Simulation summary

Calculations on the etch step (*O)3Si(OSi(CH3)3) + H2O(g) → (*O)2Si(OH)(OSi(CH3)3) + *OH (H2O breaking the Si-O back bond) on trimethylsilylated amorphous SiO$_{2}$ (2.1 OSi(CH3)3 nm⁻², 2.1 OH nm⁻²) (at the Si that starts bonded to O at 1.59, O at 1.61, O at 1.65 and O at 1.65 Å, whose 1.65 Å bond breaks, 1.45 nm² cell) with transition-state theory on HSE06-D3(BJ)//r²SCAN+rVV10 (remark: r2SCAN+rVV10 missed its lab check on barriers; one patch of a glass that a learned potential made; one site of one small amorphous model) yield a log10 reaction rate (s⁻¹ per free site, from gas, 1 Torr, 25 °C) of -14.4, a log10 reaction rate (s⁻¹ per free site, from gas, 1 Torr, 250 °C) of -7.6, a log10 reaction rate (s⁻¹ per free site, from gas, 1 Torr, 600 °C) of -3.9, a log₁₀ of the surface reaction rate constant k (s⁻¹) from the adsorbed state at 25 °C of -9.2, a log₁₀ of the surface reaction rate constant k (s⁻¹) from the adsorbed state at 250 °C of -0.6 and a log₁₀ of the surface reaction rate constant k (s⁻¹) from the adsorbed state at 600 °C of 3.9.

With transition-state theory on r²SCAN+rVV10, we obtain for the reaction Si-H* + AlCl3 → Si-Cl* + AlHCl2 (ligand's swap with surface hydrogen) on (2×1) dimer reconstruction of silicon (100) bearing one chemisorbed hydrogen atom on each dimer atom (1.18 nm² cell) (remark: not checked against measurements; the products lie above the transition state) a log10 reaction rate (s⁻¹ per free site, from the gas, 1 Torr, 100 °C) of -1.0, a log10 reaction rate (s⁻¹ per free site, from the gas, 1 Torr, 200 °C) of -0.6, a log10 reaction rate (s⁻¹ per free site, from the gas, 1 Torr, 300 °C) of -0.2, a log10 reaction rate (s⁻¹ per free site, from the gas, 1 Torr, 400 °C) of 0.0, a log10 k for the surface reaction of the adsorbed reactant (k in s⁻¹, 100 °C) of 0.8 and a log10 k for the surface reaction of the adsorbed reactant (k in s⁻¹, 200 °C) of 3.2.

Calculations on the etch step (*Ge)(*GeH)GeF2 + HF(g) → (*GeH)GeF3 + *GeH (HF breaking the Ge-Ge back bond; once the site has reacted with 1 HF) on Ge(110) surface with each topmost Ge atom bonded to one H atom (1.36 nm² cell) with transition-state theory on HSE06-D3(BJ)//r²SCAN+rVV10 (remark: r2SCAN+rVV10 missed its lab check on barriers; a higher saddle may lie on the way) yield a log10 reaction rate (s⁻¹ per free site, from gas, 1 Torr, 25 °C) of -18.6, a log10 reaction rate (s⁻¹ per free site, from gas, 1 Torr, 250 °C) of -9.4, a log10 reaction rate (s⁻¹ per free site, from gas, 1 Torr, 600 °C) of -4.5, a log₁₀ of the surface reaction rate constant k (s⁻¹) from the adsorbed state at 25 °C of -14.6, a log₁₀ of the surface reaction rate constant k (s⁻¹) from the adsorbed state at 250 °C of -3.2 and a log₁₀ of the surface reaction rate constant k (s⁻¹) from the adsorbed state at 600 °C of 2.8.